Calculated properties

Ru-on-Ru(0001) ALD (thermal, first reactant Ru(cod)(CO)₃, second O₂, third H₂), doses: 10 Pa for 2 s then 100 Pa for 10 s then 100 Pa for 10 s, with 5 s purges, cod: 1,5-cyclooctadiene / a mean-field microkinetic model on rev-vdW-DF2 (worse than guessing on published processes) (remark: this model missed its lab check; the model has no sink for the precursor's carbon, so any that stays limits growth; self-limited growth; the cycles swing, perhaps falsely, and their mean is taken) / net Ru growth per cycle (300 °C): 1.3 atoms/nm²
the gas-phase reaction WO2(OtBu)2 → WO2(OtBu) + OtBu / a collision-limit estimate on CCSD(T)//PBE0-D3(BJ) (remark: not checked against measurements) / log10 of an upper bound on the high-pressure rate constant in s⁻¹ (200 °C): -30.5 / log10 of an upper bound on the high-pressure rate constant in s⁻¹ (300 °C): -21.5 / log10 of an upper bound on the high-pressure rate constant in s⁻¹ (400 °C): -15.2
a free-standing (111) film of 2 cation layers cut from polar orthorhombic (Pca21) ZrO2, polar axis c, bare / PBEsol on r2SCAN+rVV10 geometries (remark: not checked against measurements) / energy of the crystal that it was cut from relative to the bulk monoclinic (P21/c) phase: 52.3 meV per cation / vacuum level at the polarization's positive face minus that at its negative face: -0.32 eV
interstitial H near the Si(001)/Al₂O₃ interface, 1.5 Å into the amorphous Al2O3 from interface 2, the lower (001) face of Si against Al2O3, bonded to 1 O at charge +1, bonded to 1 Si at charge -1 / hybrid DFT (HSE06) (remark: one site in one model; its depth differs with its charge; this method missed its lab check; includes rebonding) / mass-weighted displacement ΔQ between the charge states (+1/-1): 8.6 amu^½ Å
nitrogen substituting for oxygen in amorphous indium zinc oxide with In:Zn = 2:1, on a threefold-coordinated O site with In neighbors at 2.09, 2.09 and 2.12 Å in the pristine host / DFT (r2SCAN) (remark: a learned potential made the glass; not checked against measurements, and a related check on crystals missed; a single hole may be bound too weakly; one site in one model; includes a lasting rearrangement of the glass) / effective correlation energy U: 0.13 eV
clean TiN(100) surface, surface N atom (bonded to 5 Ti, and to Hf of the adsorbate; level with the adsorbate-free surface's top heavy atom) beside intact adsorbed Hf(OMe)4, surface coverage 0.86 nm⁻² / r2SCAN on r2SCAN+rVV10 geometries / Bader charge of N (ground state): -1.78 e / Bader charge of N (with the core hole, counting its charge): -1.48 e
gold in place of an ruthenium atom in amorphous Ru₅₀Ta₅₀, averaged over sites / DFT (r2SCAN) (remark: not checked against measurements; a learned potential made the glass; only 1 site gave a value; sites were chosen for an easy hop of the host's atom) / binding energy to a neighbouring Ru vacancy (positive if they attract): 0.24 eV / barrier to hop into a neighbouring Ru vacancy: 0.87 eV
monoclinic gallium sesquioxide, F replacing O, charge +1, at a 3-fold site of O, Cs symmetry, atom: the defect's F, with 3 Ga as neighbours / PBEsol at r2SCAN's lattice / single-atom (Einstein) wavenumber (stiffest axis, with all other atoms held): 392 cm-1
clean W(110) surface, reaction [C5H7O2]* + Ru(tmm)(CO)3 → [C5H7O2]Ru(tmm)(CO)2* + CO (Ru(tmm)(CO)3 = tricarbonyl(trimethylenemethane)ruthenium) at a full inhibitor layer of acetylacetone (enol) (bound by Hacac → C5H7O2* + ½ H2; 2.7 per nm²), 10 Pa gas pressure, 1.48 nm² cell / transition-state theory on optB88-vdW//r2SCAN+rVV10 (remark: not checked against measurements; a higher saddle may lie on the way; from a constrained structure, not a true saddle; the top may be a constrained point on the way into the layer; with estimated vibrations) / Arrhenius activation energy of the reaction from the adsorbed state (250 °C): 2.58 eV / log10 of the rate constant of the reaction from the adsorbed state in s⁻¹ (250 °C): -15.0 / log10 of the reverse rate constant in s⁻¹ (250 °C): -2.2 / log10 of the reaction probability per collision (250 °C): -28.1
amorphous In-Zn-O with In:Zn = 1:1, O atom (of a hydroxyl; neighbours Zn at 2.04 Å (which has 4 O), In at 2.21 Å (6 O), In at 2.25 Å (6 O); H at 1.008 Å; 1.01 Å from the defect) at interstitial H (charge +1; as a hydroxyl; nearest metals In at 2.3 Å, Zn at 2.5 Å, In at 2.6 Å, In at 2.6 Å and In at 2.9 Å) / DFT (r2SCAN) (remark: such values missed their lab check; a learned potential made the glass; the sign means little, as η is near 1) / quadrupole coupling C_Q of ¹⁷O: 3.78 MHz / field-gradient asymmetry η: 0.72
amorphous In-Ga-Zn oxide (In:Ga:Zn = 1:4:1), O atom (bonded to 3 Ga at 1.79 to 2.08 Å), defect-free, quenched sample 1 / HSE06 on r2SCAN geometries (remark: such values missed their lab check; a learned potential made the glass) / quadrupole coupling C_Q of ¹⁷O: 4.53 MHz
SiMe3Cl adsorbed on amorphous SiO2 with 4.1 Si-CH3 per nm², molecularly adsorbed at 0.69 per nm² / RPA@PBEsol//r2SCAN+rVV10 (remark: not checked against measurements; one small patch, and a learned potential made the glass) / adsorption energy (negative if bound): -0.32 eV
low-density non-crystalline InGaZnO₄ (mass density 5.53 g/cm³), In atom (neighbours O at 2.08, 2.11, 2.17, 2.17, 2.29 and 2.59 Å; nearest metal In at 3.18 Å; 5.01 Å from the defect) at an O vacancy (charge +1; the missing O was bonded to 4 In; nearest metals In at 2.2 Å, In at 2.3 Å, In at 2.5 Å, In at 2.5 Å and Ga at 3.5 Å) / LAK on r2SCAN geometries (remark: not checked against measurements; a learned potential made the glass; the isotropic part lacks core polarization; this form is never the stable one in HSE06) / isotropic ¹¹⁵In hyperfine coupling: 84.0 MHz / principal ¹¹⁵In hyperfine value (smallest in size): 80.0 MHz / principal ¹¹⁵In hyperfine value (middle in size): 81.0 MHz / principal ¹¹⁵In hyperfine value (largest in size): 90.0 MHz
reaction Mo(CH2CHCH2)Cp(CO)* → Mo(CH2CHCH2)(Cp)* + CO* on Mo(321) / optB88-vdW//rev-vdW-DF2 (remark: this method puts whole depositions too far uphill) / reaction energy (each species adsorbed separately): -0.11 eV
the reaction cyclo[CCCH2CH2CCCH2CH]* → cyclo[CCCH2CHCCCHCH2]* + H* on Ir(211) / r2SCAN+rVV10//rev-vdW-DF2 (remark: the same calculation in rev-vdW-DF2 missed its lab check) / activation barrier from the adsorbed reactant: 0.77 eV
gaseous MoCpH(CO)2, name: dicarbonyl(cyclopentadienyl)hydridomolybdenum / ωB97M-V without VV10//ωB97X-D3(BJ) (remark: a ground state's spin is unsure) / dipole moment: 3.49 D
adsorbed H monomer on clean W₂N(001) in the tetragonal β-Mo₂N-type phase / r2SCAN+rVV10 (remark: this method missed its lab check on barriers; the slab's magnetism may be an artefact; the surface is metastable, as it has a lower form) / hopping diffusion barrier in the easiest direction: 0.367 eV
monoclinic HfO2 (space group P21/c), Be on Hf's site, charge -2, Be relaxed off the site, like an interstitial beside a vacancy / hybrid DFT (HSE06) / on-site force constant of Be (softest direction): 8.7 eV/Å² / on-site force constant of Be (intermediate direction): 17.6 eV/Å² / on-site force constant of Be (stiffest direction): 27.1 eV/Å²
F-decorated O vacancy near the interface of amorphous HfO₂ on amorphous InGaZnO₄, in the amorphous HfO₂, 1.1 Å away from interface 1 / hybrid DFT (HSE06) (remark: one site in one model; a nearby site is lower; a lower state of another sort isn't counted; a lower structure may be missing; includes a wider rearrangement of the stack; not checked against measurements) / passivation reaction energy (negative if exothermic) exchanging atoms with F2 molecules (Fermi level at mid-gap of amorphous InGaZnO4): -4.51 eV / passivation reaction energy (negative if exothermic) from HF, releasing 1/2 H2 (Fermi level at mid-gap of amorphous InGaZnO4): -1.61 eV
a-In–Ga–Zn–O with cation ratio In:Ga:Zn = 1:1:2, O atom (bonded to 1 Ga and 3 Zn; 2.73 Å from the defect) at interstitial H (charge -1; as H on metal; nearest metals Zn at 1.5 Å, In at 2.0 Å, In at 3.3 Å, Zn at 3.6 Å and In at 3.7 Å) / DFT (r2SCAN) (remark: such values missed their lab check; a learned potential made the glass; usually not the lowest form at this charge; includes a lasting rearrangement of the glass) / quadrupole coupling C_Q of ¹⁷O: 3.35 MHz / field-gradient asymmetry η: 0.46
Σ35 (513)[11-2] symmetric tilt grain boundary in bcc Ta / DFT (r2SCAN) (remark: not checked against measurements) / work of cleaving the perfect crystal on the boundary's planes: 5.63 J/m²
a-In–Ga–Zn–O with cation ratio In:Ga:Zn = 1:1:4, O atom (bonded to 1 In, 1 Ga and 2 Zn; 3.50 Å from the defect) at interstitial H (charge -1; as a hydroxyl; nearest metals Zn at 2.4 Å, Zn at 2.6 Å, Zn at 2.6 Å, Ga at 2.7 Å and In at 2.7 Å) / HSE06 on r2SCAN geometries (remark: such values missed their lab check; a learned potential made the glass; the structure isn't a minimum in HSE06; it may ionize in a larger cell; metals trap two of the electrons, and in HSE06 such forms are almost never as stable as charge +1) / quadrupole coupling C_Q of ¹⁷O: -2.72 MHz
diffusion of the Si vacancy along the Σ11 (113)[1-10] symmetric tilt grain boundary in fluorite CoSi2 / DFT (r2SCAN) (remark: not checked against measurements) / migration barrier (along [1-10]): 1.65 eV / migration barrier (along [33-2]): 2.23 eV / migration barrier in the easiest direction minus the bulk's: -0.27 eV / migration barrier in the easiest direction minus the bulk's, plus the segregation energy: -2.04 eV
a 5-atom Re cluster on bare α-Al2O3(0001), lowest form found, unreacted with the surface / r2SCAN+rVV10 (remark: this method missed its lab check) / binding energy per atom against isolated adatoms (positive if bound): 3.12 eV / energy to detach one atom as an isolated adatom: 4.20 eV / energy per atom relative to the bulk metal: 3.15 eV / binding energy per atom against free atoms (positive if bound): 4.81 eV / energy to split into adsorbed clusters of 3 and 2 atoms: 4.43 eV
isolated neutral I–W atom pair, lowest electronic state found, unrestricted calculation / scalar-relativistic MP2 (remark: unlike r2SCAN's) / net number of unpaired spins (1.6 Å apart): 1 / net number of unpaired spins (1.8 Å apart): 3
gaseous BH2(OiPr), name: isopropoxyborane / ωB97M-V without VV10//ωB97X-D3(BJ) (remark: not checked against measurements) / mean static electronic polarizability: 8.76 Å³
wurtzite GaN alloyed with Ca and Ti at 16.7% and 16.7% of the cation sites, respectively, stress-free, Ga₃₂Ca₈Ti₈N₄₈ SQS supercell, one configuration / DFT (LDA) (remark: not checked against measurements) / static permittivity perpendicular to c (at fixed strain): 12.06 / static permittivity along c (at fixed strain): 14.23
gas-phase reaction CH3CHNC(CH3)NC(CH2)CH3 → CH3CHNC(CH3)NH + CH2CCH2 / r2SCAN-D4//PBE0-D3(BJ) (remark: not checked against measurements) / reaction enthalpy at 298 K: 139.9 kJ/mol
isolated neutral Na–Lu atom pair, lowest-energy electronic state found / scalar-relativistic r2SCAN / highest occupied orbital energy (2 Å apart): -2.87 eV / highest occupied orbital energy (2.2 Å apart): -2.77 eV / highest occupied orbital energy (2.4 Å apart): -2.65 eV / highest occupied orbital energy (2.6 Å apart): -2.52 eV / highest occupied orbital energy (2.8 Å apart): -2.92 eV / highest occupied orbital energy (3 Å apart): -2.94 eV
one additional F atom incorporated in an amorphous Ta₃₆Si₁₄N₅₀ matrix, in one cell, at the highest saddle of the easiest endless path, with nearby atoms Si 1.88, Ta 2.07, Si 2.16 Å away, without zero-point energy / DFT (r2SCAN) (remark: not checked against measurements; for H in metallic glasses such barriers are mostly above the measured ones; a learned potential made the glass) / activation energy of permeation (per atom, from F2 gas): -1.59 eV / activation energy of diffusion: 2.65 eV
polar orthorhombic (Pca21) Hf0.5Zr0.5O2 with Ca on 3.12% of the cation sites and compensating vacancies on 1.56% of the O sites, (001) film at +3% biaxial strain, one quasi-random Zr16Hf15CaO63 cell, single domain, axis 1 the long one and 3 along the polarization as counted from fluorite / DFT (LDA) (remark: not checked against measurements) / elastic constant C11: 242 GPa / elastic constant C22: 348 GPa / elastic constant C33: 329 GPa / elastic constant C23: 106 GPa / elastic constant C13: 78 GPa / elastic constant C12: 67 GPa
gaseous GeFBr3, name: tribromofluorogermane / ωB97M-V without VV10//ωB97X-D3(BJ) / dipole moment: 1.23 D